Simulation summary

PBE gives Cs2KLuCl6 [Fm-3m] a mass per unit volume of 3.23 g/cm³, an energy above the convex hull of competing phases of -3 meV/atom and an E_coh of 3.69 eV per atom. PBEsol gives Ti4Nb13 [I4/m] a mass per unit volume of 7.90 g/cm³ and a DOS(EF) of 1.61 per eV per atom.